Simulation summary

| compound | symmetry | system | theory | remark | result | measured |
|---|---|---|---|---|---|---|
| clean Rh(111) surface | - | In atom (in C2H6In; bonded to 2 C, and to 3 Rh of the surface) of the adsorbed product of the step InMe3 → InMe2* + Me*, coverage 1.01 per nm² | RPBE ΔSCF on r2SCAN+rVV10 geometries | its lab check passed, but had no case like this; its calibration, in a metal, may not carry over; the product may have lower forms | In 3d5/2 XPS peak position on a Fermi-referenced binding-energy scale calibrated with one measured line 443.36 eV | - |
| O diffusion along the coincidence interface of Cu(111) with Ta-terminated WC-type TaN(0001) | - | matched at 4:3 surface cells, rotated by 30°, TaN strained by -0.6% and -0.6% | r2SCAN meta-GGA | this method missed its lab check; an idealized interface | migration activation energy Em of the O interstitial along [-101] 1.56 eV; migration activation energy Em of the O interstitial along [1-21] 1.56 eV | - |
| reaction Ru(cymene)(tmm)(g) + 19 O2(g) → Ru(s) + 14 CO2(g) + 10 H2O(g) | - | cymene: p-cymene, tmm: trimethylenemethane | RPBE//rev-vdW-DF2 | this method missed its lab check, putting depositions too far uphill | reaction energy from total electronic energies -77.83 eV; ΔrG at 200 °C, pi = 1 bar for every gas -79.78 eV; ΔrG at 300 °C, pi = 1 bar for every gas -80.27 eV; ΔrG at 400 °C, pi = 1 bar for every gas -80.78 eV | - |
| cyclo[CH(CH2CH3)CH2CH2CH2CH2]* → cyclo[C(CH2CH3)CH2CH2CH2CH2]* + H* on Ir(211) | - | - | harmonic transition-state theory on r2SCAN+rVV10//rev-vdW-DF2 | the same calculation in rev-vdW-DF2 missed its lab check on barriers | base-10 logarithm of the forward reaction rate constant in s⁻¹ at 200 °C 9.6; base-10 logarithm of the forward reaction rate constant in s⁻¹ at 300 °C 10.1; base-10 logarithm of the forward reaction rate constant in s⁻¹ at 400 °C 10.5; log10 of the reverse rate constant in s⁻¹ at 300 °C, per site at unit coverages 3.0; log10 of the reactive sticking probability at 300 °C 0.0 | - |
| Sm-substituted polar orthorhombic HfO2 with Sm on 18.8% of cation sites and 4.69% of the O sites vacant to compensate it | - | stress-free, one quasi-random Hf26Sm6O61 cell | HSE06 hybrid DFT | not checked against measurements; the polar phase is strongly distorted | average ion-clamped dielectric constant ε∞ 4.29 | - |
| the gas-phase oxidative addition RhH(CO)3 + NH3 → RhH2(NH2)(CO)3 | - | - | transition-state theory with Eckart tunneling on ωB97M-V//ωB97X-D3(BJ) | this method missed its lab check on rates; may be far slower at low pressure | log₁₀ of the rate coefficient in cm³ molecule⁻¹ s⁻¹ at 100 °C in the high-pressure limit -34.3; log₁₀ of the rate coefficient in cm³ molecule⁻¹ s⁻¹ at 200 °C in the high-pressure limit -29.8; log₁₀ of the rate coefficient in cm³ molecule⁻¹ s⁻¹ at 300 °C in the high-pressure limit -26.9; log₁₀ of the rate coefficient in cm³ molecule⁻¹ s⁻¹ at 400 °C in the high-pressure limit -24.7 | - |
| O vacancy with added Cl near the amorphous SiO2/amorphous InGaZnO4 interface | - | 1.6 Å into the amorphous SiO2 from interface 1 | HISS | one site in one model; a nearby site is lower; a lower state of another sort isn't counted; includes a wider rearrangement of the stack; not checked against measurements | binding energy of Cl relative to a free Cl atom (positive if bound), charge state +1 before and after binding 6.18 eV | - |
| clean W(110) surface | - | Mo(C6H6)2 adsorbed on a full inhibitor layer of bis(dimethylamino)dimethylsilane (bound by SiMe2(NMe2)2 → SiC4H12N* + C2H6N*; 1.3 per nm²), less one molecule per cell,, 1.48 nm² cell | rev-vdW-DF2//r2SCAN+rVV10 | not checked against measurements; a structure isn't fully relaxed | adsorption energy of the intact molecule, negative when bound -3.49 eV | - |
| amorphous Ga-Zn oxide (Ga:Zn = 2:1) | - | O vacancy (charge +1; the missing O was bonded to 2 Ga and 1 Zn; nearest metals Zn at 1.9 Å, Ga at 2.1 Å, Ga at 2.3 Å, Ga at 3.5 Å and Zn at 3.8 Å) | HSE06 hybrid DFT | not checked against measurements; a learned potential made the glass | E(q) − [E(q+1) + E(q−1)]/2 (positive means charge state q is never stable) 1.98 eV | - |
| reaction of H3O⁺(aq) with the low-k SiOCH model cluster Si(CH3)2(OH)-CH3 that hydrolyzes the Si–C bond | - | 3 further explicit waters, etchant at 1 mol/L, an alternative to the lowest path found, direct path with no adduct | LC-ωPBE-D3(BJ)/SMD//B3LYP-D4 | this method missed its lab check; probably too high, as the hydronium must stay beside the bond | ΔG‡ at 25 °C (maximum rise in G from the reactants or any prior minimum) 164.9 kJ/mol | - |
| free-standing rutile (P42/mnm) GeO2(100) slab with 4 cation layers | - | bare | r2SCAN+rVV10 | not checked against measurements | average Bader charge on the cations of cation plane 1, counting inwards from the surface (mean of the two sides) 2.45 e; average Bader charge on the cations of cation plane 2, counting inwards from the surface (mean of the two sides) 2.58 e | - |
| GaInO4Zn | P2/m, #10 | O_i, with its cations ordered, in its lowest form at each charge | HSE06 hybrid DFT | the supercell may bias an open shell's anisotropy; not checked against measurements | lowest principal value of the elastic dipole tensor for q = +1, EF = E_VBM (positive = expansive) 6.4 eV; second-largest principal value of the elastic dipole tensor Pij at q = +1 with the Fermi level at the valence band edge (positive sign for expansion) 9.7 eV; largest principal elastic dipole component, q = +1, Fermi level referenced to and set at the VBM (positive sign for lattice dilation) 23.6 eV | - |
| Tl-doped InAs (F-43m, 5.6×10²⁰ cm⁻³, 3.12% of In sites substituted) | - | periodic array of neutral dopants, at the undoped r2SCAN+rVV10 lattice, no spin-orbit coupling | LAK on r2SCAN geometries | not checked against measurements | rms electron–defect scattering matrix element of the dopant multiplied by supercell volume Ω, for q = 0.90 Å⁻¹ at 1.27 eV from the conduction band edge 83 eV Å³ | - |
| a 4-atom Sb cluster on Si(111), with one H on each top Si atom | - | unreacted with the surface | rev-vdW-DF2 | the same calculation in r2SCAN+rVV10 missed its lab check; the flat form isn't level | energy of the heaped or upright form less the flat-lying form -1.74 eV | - |
| single vacancy at the (311) surface of face-centered cubic copper | - | ideal cut | PBEsol + transition-state theory with r2SCAN vibrations | the same calculation in r2SCAN missed its lab check on pure metals' adatoms | base-10 logarithm of the defect diffusion coefficient (cm²/s) across [0-11] at 300 °C -8.9; log10 δD_s (cm³/s) at 100 °C, ⊥ [0-11] -25.4; log10 δD_s (cm³/s) at 300 °C, ⊥ [0-11] -19.5; log10 δD_s (cm³/s) at 400 °C, ⊥ [0-11] -17.8 | - |
| an adatom of Ti on free-standing monolayer 1T-PtS2 | - | - | HSE06 hybrid DFT | one charge is never the lowest in HSE06 (negative U); such values missed their lab check | ε(2+/+) − Ev 0.51 eV; Ec − ε(2+/+) 2.18 eV; (+2/+1) transition level referenced to vacuum -6.50 eV | - |
| gaseous Mg(SiH3)2 | - | name: bis(silyl)magnesium | binary-encounter-Bethe (BEB) theory on Hartree-Fock orbitals with an ωB97M-V threshold | not checked against measurements | total ionisation cross section σ_ion for 10 eV electrons 0.512 Å²; total ionisation cross section σ_ion for 12 eV electrons 1.48 Å²; total ionisation cross section σ_ion for 15 eV electrons 3.83 Å²; total ionisation cross section σ_ion for 20 eV electrons 7.19 Å²; total ionisation cross section σ_ion for 30 eV electrons 11.1 Å²; total ionisation cross section σ_ion for 50 eV electrons 12.9 Å² | - |
| hexagonal La2O3 | P-3m1 | Co on La's site, in its lowest form at each charge | r2SCAN meta-GGA | the supercell may bias an open shell's anisotropy; not checked against measurements | linear strain dependence of the formation energy under in-plane biaxial tension on (001), defect charge -1, Fermi level pinned at the valence band edge 91 meV/%; minimum ∂E_form/∂ε over orientations, uniaxial tension along [100] with lateral relaxation, charge state -1, Fermi level at Ev 15 meV/%; strain coefficient of the formation energy (tension positive) for uniaxial loading along [100] with free lateral relaxation, most positive over orientations, charge -1, Fermi level at EV 19 meV/% | - |
| Si-O bond-breaking step in wet etching of low-k SiCOH (modeled by the Si(OSiH3)(CH3)2-OSiH3 cluster) by aqueous HF2⁻ | - | 3 further explicit waters, etchant at 1 mol/L, associative path | ωB97M-V/SMD//B3LYP-D4 | this method missed its lab check | gas-phase electronic contribution to the activation free energy at 25 °C -40.7 kJ/mol; continuum solvation correction ΔΔG_solv to the free-energy barrier at 25 °C 50.4 kJ/mol; zero-point correction to the Gibbs free energy barrier at 25 °C 11.7 kJ/mol; thermal correction to ΔH‡ at 25 °C (ZPE not included) -1.8 kJ/mol; entropic contribution (−TΔS‡) to the Gibbs free energy of activation at 25 °C 59.9 kJ/mol | - |
| an isolated pair of neutral Ru and Cs atoms | - | lowest electronic state found, relative to the separate atoms | scalar-relativistic CCSD(T) | not checked against measurements | energy relative to the separated atoms at R = 0.8 Å 671.9 eV; energy relative to the separated atoms at R = 0.9 Å 428.1 eV; energy relative to the separated atoms at R = 1 Å 275.6 eV; energy relative to the separated atoms at R = 1.1 Å 176.5 eV; energy relative to the separated atoms at R = 1.2 Å 113.8 eV; energy relative to the separated atoms at R = 1.3 Å 73.54 eV | - |
| wurtzite GaN with Sc on 33.3% of the cation sites | - | (0001) film at -3% biaxial strain, one quasi-random Ga32Sc16N48 cell | r2SCAN+rVV10 | not checked against measurements | k_t² 2.0 % | - |
| Cl-covered m-HfO2(-111) (terminal: 2.3 nm⁻², bridging: 6.9 nm⁻²) | - | MoOCl4 adsorbed, 1.31 nm² cell | HSE06-D3(BJ)//r2SCAN+rVV10 | not checked against measurements; includes the strain of a crowded layer | adsorption energy of the intact molecule, negative when bound -0.84 eV | - |
| amorphous In-Ga-Zn oxide (In:Ga:Zn = 1:1:2) | - | O atom (bonded to 2 Ga and 1 Zn; 3.58 Å from the defect) at an O vacancy holding one H (charge +1; as H on metal; the missing O was bonded to 2 Ga and 1 Zn; nearest metals Ga at 1.8 Å, Ga at 2.1 Å, Ga at 3.2 Å, Zn at 3.4 Å and Zn at 3.4 Å) | LAK on r2SCAN geometries | such values missed their lab check; a learned potential made the glass; includes a lasting rearrangement of the glass | ¹⁷O quadrupolar coupling constant C_Q 6.50 MHz | - |
| MoO(OH)Cl2(a) + H(a) → MoOCl2(a) + H2O(a) step on a β-Mo2N(001) slab with both Mo and N in the terminating layer | - | - | rev-vdW-DF2 | this method missed its lab check | Ea relative to separately adsorbed reactants 2.05 eV | - |
| SiO2 glass with six Si atoms per OH group (represented by Si36O75H6) | - | one H2 molecule, at one cell's bottleneck, in a ring of 9 Si and 9 O atoms, centred 1.98 Å from the nearest atom of the undisturbed glass, closest contact H to H 2.04 Å | r2SCAN on r2SCAN+rVV10 geometries | not checked against measurements; the glass is a bond-switching model | percolation barrier for permeation through the glass, measured from the free gas 0.55 eV; Ea for diffusion (highest transition state on the easiest route through the glass vs. the most stable site) 0.58 eV | - |
| α-AlF3(01-12) (CN = 5 site) | - | reaction Al(CH3)* + F* + CH4(g) → Al(CH3)2* + HF(g) at a top Al atom (originally bonded to 5 F), 1.92 nm² cell | r2SCAN+rVV10 | not checked against measurements; a state may be metastable | ligand-uptake reaction energy 3.27 eV | - |
| CrB-type HfAl | Cmcm | (111) top surface, current in that plane and perpendicular to [10-1], single crystal with fully diffuse surfaces | r2SCAN + a Boltzmann size-effect model | not checked against measurements; its bulk resistivity comes from a calculation that missed its lab check | ρ_film (5 nm, 295 K) 66.8 uOhm cm; ρ_film (10 nm, 295 K) 54.4 uOhm cm; ρ_film (20 nm, 295 K) 48.1 uOhm cm | - |
| selenium–molybdenum neutral-atom pair in isolation | - | lowest electronic state found, relative to the separate atoms | scalar-relativistic ωB97M-V | not checked against measurements | energy relative to the separated atoms at R = 1.3 Å 45.68 eV; energy relative to the separated atoms at R = 1.4 Å 28.37 eV; energy relative to the separated atoms at R = 1.5 Å 16.72 eV; energy relative to the separated atoms at R = 1.6 Å 9.117 eV; energy relative to the separated atoms at R = 1.8 Å 1.114 eV; energy relative to the separated atoms at R = 2 Å -1.940 eV | - |
| a-SiO2 (4.1 OH/nm²) | - | reaction O-[C3H9Si]* + TaCl5 → O-TaCl4* + [C3H9Si]Cl at a full inhibitor layer of (dimethylamino)trimethylsilane (bound by SiMe3(NMe2) + H* → SiC3H9* + C2H7N; 2.8 per nm²), less one molecule per cell,, 1.45 nm² cell, gas at 10 Pa | transition-state theory on HSE06-D3(BJ)//r2SCAN+rVV10 | not checked against measurements; one patch of a glass that a learned potential made; the slab has a lower form; with estimated vibrations | log10 of the site-normalised net rate (s⁻¹) at 250 °C, parallel reactions not considered -9.3; log10 of the site-normalised net rate (s⁻¹) at 400 °C, parallel reactions not considered -7.3; log10 of the site-normalised net rate (s⁻¹) at 550 °C, parallel reactions not considered -6.1 | - |
| perovskite SrTiO3:Ba (1 Ba_Sr per 4 f.u.) | - | (110) film at -2% biaxial strain, space group Pmm2, pseudocubic axes a ≤ b | DFT-LDA | not checked against measurements; functionals disagree on how polar it is; for one orientation of the dopants; omits the quantum motion that keeps real SrTiO3 non-polar; includes local shifts around the defects | mean Ti polar displacement along the a axis 0.029 Å; site-averaged Ti polar displacement δb 0.029 Å; average polar shift of Ti in the c direction 0.000 Å | - |
| Pt | Fm-3m | - | r2SCAN+rVV10 | - | atomisation energy per atom 6.11 eV/atom | cohesive energy 565 kJ/mol (enthalpy of atomization) |
| an extra Cu atom in amorphous Zn2SiO4 | - | charge +2, Fermi level at mid-gap, mean over cells' lowest sites | HSE06 on r2SCAN geometries | not checked against measurements; a learned potential made the glass | dissolution energy with respect to a free Cu atom -3.08 eV | - |